crystal; space group; method; result; lab value
orthorhombic dicalcium aluminate (Ca2Al2O5); Pbam; r2SCAN; magnetization M 0.00 μB/atom; -
rhombohedral LiSmSe2; R-3m; PBE; ΔH_f -1.68 eV/atom; -
rhombohedral LuBiTe3; R3m; HSE06; calculated band gap 1.46 eV; -
monoclinic LiAc2TaO6; C2/m; r2SCAN; magnetization M 0.00 μB/atom; -
orthorhombic CuGe2N3; Cmc21; r2SCAN; "D_calc 6.19 g/cm^3; E_hull (compound itself excluded from the hull) 110 meV/atom; E_coh 4.36 eV/atom"; -
La2NiTiO6; P21/c; PBE; magnetization M 0.00 μB/atom; -
NaBeBr3; C2; r2SCAN; magnetization M 0.00 μB/atom; -
orthorhombic CsLuZnO3; Cmcm; HSE06; calculated minimum direct energy gap 4.39 eV; -
hexagonal LaAcCl6; P-6; HSE06 with spin-orbit coupling; calculated band gap 5.95 eV; -
BeO; Pm-3n; DD-r2SCANH; calculated band gap 9.23 eV; BeO (P63mc): band gap 10.6 eV
KAgS; P-6m2; HSEsol; calculated band gap 1.12 eV; -
trigonal K2Bi2SnSe6; P-31m; r2SCAN+rVV10; volume per atom 30.7 Å³/atom; -